DFT results

Formula, Space group, System, Method, Remark, Result
"fluorinated monoclinic HfO2(-111), with 18.3 F per nm²", -, "I atom (in HfI3; bonded to Hf; one of 3 alike) of reacted HfI4 (split into HfI3 (on F) and I (on Hf)), coverage 0.76 per nm²", PBEsol ΔSCF on r2SCAN+rVV10 geometries, "its lab check passed, but had no case like this; the surface is metastable, as it has a lower form; other products may be lower", I 3d5/2 XPS binding energy referred to the vacuum level of the surface before adsorption and calibrated to a single measured peak 625.13 eV
AlSb, F4̄3m, "antiphase boundary with (110) as its boundary plane, after sliding sideways from the ideal structure, under 2% compressive biaxial strain in the plane", r2SCAN, not checked against measurements, fault energy per unit area 475 mJ/m²
the (100) surface of brookite (Pbca) TiO2, -, "long axis a, with water at a chemical potential of -1.0 eV from a free molecule's energy at 0 K, lowest termination found", r2SCAN+rVV10, this method missed its lab check, surface energy 1.10 J/m²
GaHF + Cl⁺ + 2e⁻ channel in the electron ionization of gas-phase GaHFCl, -, -, r2SCAN-D4//ωB97X-D3(BJ), not checked against measurements, thermodynamic threshold energy at 0 K 17.32 eV
the reaction AlH2(N(CH3)2)* → AlH2* + N(CH3)2* on Al-terminated Al3Ta(110), -, -, rev-vdW-DF2, -, "aluminum-nitrogen distance in the activated complex (bond being broken) 2.89 Å; magnitude of the TS imaginary frequency with the slab atoms held fixed 183 cm⁻¹; net Bader charge of the adsorbate at the transition state -1.13 e; ZPE correction to Ea,fwd -0.06 eV"
α-cristobalite SiO₂(101) surface with a single-silanol density of 4.9 nm⁻², -, "reaction O-HfCl2(OH)* + H2O → O-HfCl(OH)2* + HCl (co-reactant's ligand exchange; following O-H* + HfCl4 → O-HfCl3* + HCl and then O-HfCl3* + H2O → O-HfCl2(OH)* + HCl; the grafted Hf is bonded to one O and one OH of the surface), 1.63 nm² cell", transition-state theory on rev-vdW-DF2//r2SCAN+rVV10, r2SCAN+rVV10 missed its lab check on barriers; the products lie above the transition state, "log10[k(300 °C)/s⁻¹], starting from the adsorbed state 6.6; log10[k(400 °C)/s⁻¹], starting from the adsorbed state 7.7"
bulk ZnO, P63mc, etch reaction ZnO(s) + 2 HCl(g) + TMEDA(g) → ZnCl2(TMEDA)(g) + H2O(g) (TMEDA = tetramethylethylenediamine), r2SCAN+rVV10, -, overall reaction energy per removed atom -1.85 eV
NiCp(NO) adsorbed on Ni/Si-terminated NiSi(010) (axes b < a < c), -, -, detailed balance with unit sticking on rev-vdW-DF2, this method missed its lab check on binding energies, log10(k_des/s⁻¹) at 200 °C -12.3; log10(k_des/s⁻¹) at 300 °C -7.1; log10(k_des/s⁻¹) at 400 °C -3.5
bilayer of α-In2Se3-type Ga2Se3 (fourfold side up) on α-In2Se3-type Ga2Se3 (fourfold side down) in AbBcA BcAaB stacking, -, "sites lettered from the bottom, anions in capitals", optB86b-vdW, not checked against measurements, interlayer shear phonon frequency with the layers treated as rigid 14.9 cm⁻¹; layer-breathing mode (LBM) frequency for rigid layers 22.8 cm⁻¹
the gas-phase protolysis Pt(MeCp)(CH3)3 + CH3OH → Pt(CH3O)(CH3)3 + MeCpH, -, MeCpH: 1-methylcyclopentadiene, r2SCAN-D4//ωB97X-D3(BJ), the same calculation in ωB97M-V missed its lab check on transition metals' reaction enthalpies, enthalpy change from reactants to products at 298 K 127.8 kJ mol⁻¹
F substituting for one Si atom at a depth of 0.5 Å in Si/Ti-terminated C54-TiSi₂(131), -, axes a < b < c, rev-vdW-DF2, "metastable, as the impurity lies over 1 eV lower away from the site", perpendicular height of fluorine measured from the outermost atoms of the clean surface -0.40 Å; off-site relaxation distance of fluorine 0.66 Å; r(F–nearest Ti) 2.08 Å; Bader charge on F -0.79 e; greatest distance moved by a host atom 0.35 Å
Mo(C6H6)2 adsorbed on Si-terminated hexagonal MoSi2(10-11), -, -, detailed balance with unit sticking on r2SCAN+rVV10//rev-vdW-DF2, the same calculation in rev-vdW-DF2 missed its lab check on binding energies, log10(k_des/s⁻¹) at 200 °C 2.5; log10(k_des/s⁻¹) at 300 °C 4.8; log10(k_des/s⁻¹) at 400 °C 6.5
asymmetric 44.4° grain boundary (1 -11 5)/(-1 -1 1) (Σ21) in fluorite NiSi2, -, -, RPBE, not checked against measurements, grain boundary energy 0.88 J m-2
"tetragonal (P42/nmc) HfO2 with La on 12.5% of the cation sites, Ge on 6.25% of the cation sites and compensating vacancies on 3.12% of the O sites", -, "stress-free, one quasi-random Hf26La4Ge2O62 cell", r2SCAN+rVV10, "not checked against measurements; the tetragonal cell is distorted, and is tetragonal only on average", shortest edge length of the pseudo-cubic unit cell 5.132 Å; bpc (apc ≤ bpc ≤ cpc) 5.144 Å; longest pseudocubic lattice constant 5.180 Å
short-circuited CoSi₂(111)/wz-Al₀.₆₇Sc₀.₃₃N(0001)/CoSi₂(111) heterostructure with each electrode terminated by its Si plane, -, "8 cation planes thick, ordered alloy with zigzag chains of the rarer cation, fluorite-type CoSi2 strained to fit the film, abrupt single-domain model", r2SCAN+rVV10, this method missed its lab check; an electrode reconstructed; includes any change in the interface's bonding, "ΔφBn on switching P from pointing toward the electrode to pointing away from it -0.17 eV; ΔφBn on switching P from pointing toward the electrode to pointing away from it, scaled to the thick-film limit -0.17 eV; effective screening length λ_eff -0.007 Å"
Al on Ru's site in amorphous Ru80P20, -, mean over sites, RPBE on r2SCAN geometries, the same calculation in r2SCAN missed its lab check; a learned potential made the glass; sites were chosen for an easy hop of the host's atom, "difference in vacancy-mediated diffusion activation energy from Ru self-diffusion, taken as barrier difference less vacancy binding energy -0.63 eV"
ordered Hf₀.₅Zr₀.₅O₂, Pc, "substitutional carbon on the oxygen site (C_O), an ordered alloy, in its lowest form at each charge", r2SCAN, not checked against measurements, "(+2/-2) transition level above the valence band 2.21 eV; shift per unit pressure of the (+2/-2) defect level measured from the valence band edge, ET − EV 5 meV/GPa; pressure dependence of the (+2/-2) level depth below EC, d(EC − ET)/dP 8 meV/GPa"
amorphous In-Ga-Zn-O (In:Ga:Zn = 2:1:2), -, "Ga atom (neighbours O at 1.82, 1.86 and 1.89 Å; nearest metal Zn at 2.57 Å; 4.32 Å from the defect) with the most spin in its sphere at an O vacancy holding one H (charge 0; as H on metal; the missing O was bonded to 2 In and 2 Zn; nearest metals Zn at 1.9 Å, In at 2.1 Å, In at 2.3 Å, Zn at 2.4 Å and Ga at 2.7 Å)", LAK on r2SCAN geometries, a learned potential made the glass; it may ionize in a larger cell; this form is never the stable one in HSE06, s-orbital spin population in the atom's PAW sphere 0.135 electrons; np↑ − np↓ within the atomic PAW sphere 0.124 electrons; d spin density integrated over the atom's PAW sphere 0.000 electrons
Si dangling bond with two N and one O back bonds near the Si(001)/Si₂N₂O interface, -, "3.4 Å into the amorphous Si2N2O from interface 2, total charge 0, reaction: Si• + H2O → Si-OH + H", HSE06, "one path at one site in one model; the bonds that change differ from those named; the released atom ends up bonded, not free; not checked against measurements", "ETS − E(DB⁰) − E(H₂O, gas) 1.56 eV"
amorphous InGaZnO4, -, "Ga atom (bonded to 4 O; 3.50 Å from the defect) at an O vacancy holding two H (charge +2; as one H on metal and a hydroxyl; the missing O was bonded to 1 Ga and 3 Zn; nearest metals Zn at 1.8 Å, Zn at 1.9 Å, Zn at 2.7 Å, Ga at 3.1 Å and In at 3.4 Å)", LAK on r2SCAN geometries, such values missed their lab check; a learned potential made the glass, ⁷¹Ga quadrupolar coupling constant C_Q -11.4 MHz
gas-phase reaction cyclo[CH2CH2CH2CH2CHCH] → cyclo[CH2CH2CHCH2CHCH] + H, -, -, PBE0-D3(BJ), not checked against measurements, molar enthalpy of reaction at 298 K 393.8 kJ mol⁻¹; reaction entropy at 298 K and 1 bar 132 J/(mol K)
"aqueous cleavage of the Ge-Si bond of GeH-Si at a corner of a ten-atom cage cut from silicon and capped with H, as on a (111) face, with Si elsewhere (a cluster model of SiGe) by OH⁻", -, "3 further explicit waters, etchant at 1 mol/L, direct path with no adduct", ωB97M-V/C-PCM//B3LYP-D4, "this method missed its lab check; no saddle was found, so a constrained structure stands in for it", "ΔG‡(TS1) from separated reactants for Ge–O formation, Ge–Si cleavage and H transfer at 25 °C 114.2 kJ mol⁻¹"
"bare Si(100), with buckled dimers (p(2×2))", -, "reaction GeCl4 → GeCl3* + Cl*, 1.18 nm² cell", rev-vdW-DF2//r2SCAN+rVV10, "r2SCAN+rVV10 missed its lab check on barriers; a lower path may exist; a lower, reacted state exists", Ea from the adsorbed state 0.09 eV
the gas-phase reaction [GeBr2]2 → 2 GeBr2, -, -, a collision-limit estimate on ωB97M(2)//PBE0-D3(BJ), not checked against measurements, upper-limit estimate of log10(k∞ / s⁻¹) at T = 200 °C 10.0; upper-limit estimate of log10(k∞ / s⁻¹) at T = 300 °C 11.5; upper-limit estimate of log10(k∞ / s⁻¹) at T = 400 °C 12.6
gas-phase abstraction Rh(cod)Cp + OH → Rh(cyclo[CH2CH2CHCHCH2CHCHCH])Cp + H2O, -, "cod: 1,5-cyclooctadiene", PW6B95-D3(BJ)//ωB97X-D3(BJ), the same calculation in ωB97M-V missed its lab check on transition metals' reaction enthalpies, enthalpy change from reactants to products at 298 K -126.5 kJ mol⁻¹
epitaxial Au strained to the in-plane lattice of Rh(100), -, -, RPBE, the same calculation in r2SCAN+rVV10 missed its lab check on wetting, "per-atom energy of deposited monolayer 1 relative to the unstrained bulk metal (negative if the film wets the substrate) -0.46 eV; ΔEf (ML 2) per atom vs. unstrained bulk metal 0.05 eV; ΔEf (ML 3) per atom vs. unstrained bulk metal 0.09 eV; areal energy cost of depositing the first monolayer from the bulk metal (negative if favorable) -1.00 J m-2; energy released per atom on forming the first monolayer from free gas-phase atoms (positive if exothermic) 2.92 eV; burial energy per atom of the first monolayer, below the substrate's top layer 1.00 eV"
Ir, Fm3̄m, "platinum replacing iridium at the pure edge (1/2)⟨110⟩ dislocation, Burgers vector 1/2⟨110⟩, line along ⟨112⟩, glide plane (111), one defect per 9.4 Å of line", RPBE on PBEsol geometries, the same calculation in r2SCAN missed its lab check in other metals, binding energy to the dislocation (positive = attractive) 0.36 eV
gaseous [CuCl]2, -, name: copper monochloride dimer, CCSD(T)//ωB97X-D3(BJ), -, first vertical ionization energy 9.41 eV
NH* on Cu(111), -, 0.9 nm² cell, RPBE//rev-vdW-DF2, the surface itself rearranges, "mean formation energy per adsorbate at 6.7 per nm², against NH₃(g) and H₂(g) 1.33 eV; mean formation energy per adsorbate at 8.9 per nm², against NH₃(g) and H₂(g) 1.54 eV"
Gd-doped tetragonal (P42/nmc) Hf₀.₅Zr₀.₅O₂ with Gd on 6.25% of cation sites and compensating vacancies on 1.56% of O sites, -, "clamped to the polar phase's (111) plane at -2% biaxial strain, in its own lowest orientation, one quasi-random Hf15Zr15Gd2O63 cell", r2SCAN+rVV10, "this method missed its lab check; the tetragonal cell is distorted, and is tetragonal only on average", ΔE vs. polar Pca21 film -5.1 meV per formula unit
amorphous In2O3, -, "O atom (bonded to 4 In at 2.13 to 2.20 Å), defect-free, quenched sample 2", r2SCAN, such values missed their lab check; a learned potential made the glass, NQCC C_Q for ¹⁷O -1.93 MHz; asymmetry parameter η of the electric field gradient tensor 0.65
excess K atom in non-crystalline In₂O₃, -, "charge +1, mean over cells", DD-PBE0 on r2SCAN geometries, not checked against measurements; a learned potential made the glass, "effective migration barrier over 10 Å, measured from the lowest site 2.96 eV"